First-principles data

r2SCAN+rVV10 run on a-SiCN:H with 39 at.% H (modeled as Si36N22C28H54), reaction Si-N + HBr → Si-Br + H-N of one molecule with one Si-N bond, cleavage of one typical 1.77 Å bond between the attacked Si (bonded to 3 N, 1 C) and N (bonded to 3 Si, at 118° and 122° to the cleaved bond) (remark: the glass is a bond-switching model; the molecule is no longer intact at the start) finished: ZPE correction to the energy of the reactant complex (relative to the isolated molecule and pristine glass) = 0.16 eV
r2SCAN+rVV10 run on glassy HfO2, reaction Hf-O + H2 → Hf-H + H-O of one molecule with one Hf-O bond, bond selected as typical, Hf–O distance 2.2 Å, first shell of 8 O for the attacked Hf and 3 Hf for the leaving O, Hf–O–Hf angles involving the bond 103°, 144° (remark: a learned potential made the glass) finished: ZPE correction to the energy of the reactant complex (relative to the isolated molecule and pristine glass) = 0.17 eV
r2SCAN+rVV10 run on Si27C18O45H54 model of porous organosilicate glass (SiCOH) with two methyls for every three silicon atoms, reaction Si-CH3 + H2 → Si-H + CH4 of one molecule with one Si-CH3 bond, a single 1.84 Å bond, picked for its low TS energy, between the attacked Si (bound to 3 O, 1 C) and the leaving C (bound to 3 H, 1 Si, angles to the bond 110°, 111°, 111°) (remark: the glass is a bond-switching model) finished: ZPE correction to the energy of the reactant complex (relative to the isolated molecule and pristine glass) = 0.02 eV, ΔE_ZPE for the reaction of the free gas with the empty glass, with the by-product removed to the gas phase = 0.19 eV
r2SCAN+rVV10 run on glassy MgSiO3, reaction Si-O + HF → Si-F + H-O of one molecule with one Si-O bond, single typical site, bond length 1.7 Å, target Si coordination: 4 O, leaving O coordination: 2 Si and 1 Mg, angles to the bond at O: 110°, 111° (remark: a learned potential made the glass) finished: ZPE correction to the energy of the reactant complex (relative to the isolated molecule and pristine glass) = 0.08 eV
r2SCAN+rVV10 run on fluorosilicate glass (SiOF) with 7% F (modelled as Si36F8O68), reaction Si-F + H2 → Si-H + HF of one molecule with one Si-F bond, at one 1.59 Å bond picked for a low transition state, with the attacked Si bonded to F at 1.59, O at 1.61, O at 1.61 and O at 1.61 Å, and the leaving F to 1 Si (remark: the glass is a bond-switching model) finished: ZPE correction to the energy of the reactant complex (relative to the isolated molecule and pristine glass) = 0.05 eV, transition-state ΔZPE with respect to the free molecule and the bare glass = 0.12 eV, ΔE_ZPE for the reaction of the free gas with the empty glass, with the by-product removed to the gas phase = 0.14 eV
r2SCAN+rVV10 run on a-SiCN:H with 21 at.% H (modeled as Si46N32C26H28), reaction Si-N + HF → Si-F + H-N of one molecule with one Si-N bond, one site chosen for a low-lying product: 1.79 Å bond, attacked Si with 1 H and 3 N neighbors, leaving N with 3 Si neighbors, angles to the bond 89° and 120° (remark: the glass is a bond-switching model; this glass's gap and easiest reactions may be those of defects) finished: ZPE correction to the energy of the reactant complex (relative to the isolated molecule and pristine glass) = 0.07 eV, ΔE_ZPE for the reaction (starting from the free gas and the empty glass) = 0.12 eV
r2SCAN+rVV10 run on hydrogenated amorphous silicon (a-Si:H) containing 10% hydrogen (H12Si108 supercell), reaction Si-Si + HF → Si-F + H-Si of one molecule with one Si-Si bond, at one 2.43 Å bond picked for a low product, with the attacked Si bonded to 4 Si, and the leaving Si to 4 Si at angles of 62°, 91° and 119° to the bond (remark: a learned potential made the glass; some cells of the glass have a lower form) finished: ZPE correction to the energy of the reactant complex (relative to the isolated molecule and pristine glass) = 0.01 eV, ΔE_ZPE for the reaction (starting from the free gas and the empty glass) = 0.02 eV
r2SCAN+rVV10 run on amorphous SiBCN with 8% H (modelled as Si28B24N54C8H10), reaction Si-N + NH3 → Si-NH2 + H-N of one molecule with one Si-N bond, at one 1.84 Å bond picked for a low transition state and for a low product, with the attacked Si bonded to 4 N, and the leaving N to 3 Si at angles of 108° and 129° to the bond (remark: the glass is a bond-switching model; this glass's gap and easiest reactions may be those of defects) finished: ZPE correction to the energy of the reactant complex (relative to the isolated molecule and pristine glass) = 0.14 eV, transition-state ΔZPE with respect to the free molecule and the bare glass = 0.13 eV, ΔE_ZPE for the reaction (starting from the free gas and the empty glass) = 0.12 eV
r2SCAN+rVV10 run on organosilicate glass (SiCOH) with one methyl group to three Si (modelled as Si30C10O55H30), reaction Si-CH3 + HCl → Si-Cl + CH4 of one molecule with one Si-CH3 bond, at one 1.83 Å bond picked as typical, with the attacked Si bonded to 3 O and 1 C, and the leaving C to 3 H and 1 Si at angles of 110°, 110° and 112° to the bond (remark: the glass is a bond-switching model) finished: ZPE correction to the energy of the reactant complex (relative to the isolated molecule and pristine glass) = 0.07 eV, transition-state ΔZPE with respect to the free molecule and the bare glass = 0.04 eV, ΔE_ZPE for the reaction of the free gas with the empty glass, with the by-product removed to the gas phase = 0.08 eV
r2SCAN+rVV10 run on P2O5-SiO2 glass with an atomic ratio Si:P of 8:1 (model composition Si32P4O74), reaction P=O + NH3 → P(NH2)-OH of one molecule with one P=O bond, at one 1.45 Å bond picked for a low transition state and for a low product, with the attacked P bonded to 4 O, and the double bond's O to 1 P (remark: the glass is a bond-switching model; other bonds change too) finished: ZPE correction to the energy of the reactant complex (relative to the isolated molecule and pristine glass) = 0.18 eV
r2SCAN+rVV10 run on glassy Al2SiO5, reaction Si-O + H2O → Si-OH + H-O of one molecule with one Si-O bond, single typical site, bond length 1.66 Å, target Si coordination: 4 O, leaving O coordination: 1 Si and 2 Al, angles to the bond at O: 106°, 116° (remark: a learned potential made the glass; other bonds change too) finished: ZPE correction to the energy of the reactant complex (relative to the isolated molecule and pristine glass) = 0.16 eV
r2SCAN+rVV10 run on hydrogenated amorphous silicon nitride (SiN:H) with 20% H (modelled as Si44N62H26), reaction Si-H + CH3OH → Si-OCH3 + H2 of one molecule with one Si-H bond, at one 1.47 Å bond picked as typical, with the attacked Si bonded to H at 1.47, N at 1.70, N at 1.73 and N at 1.78 Å, and the leaving H to 1 Si (remark: the glass is a bond-switching model) finished: ZPE correction to the energy of the reactant complex (relative to the isolated molecule and pristine glass) = 0.12 eV, transition-state ΔZPE with respect to the free molecule and the bare glass = -0.01 eV, ΔE_ZPE for the reaction of the free gas with the empty glass, with the by-product removed to the gas phase = -0.15 eV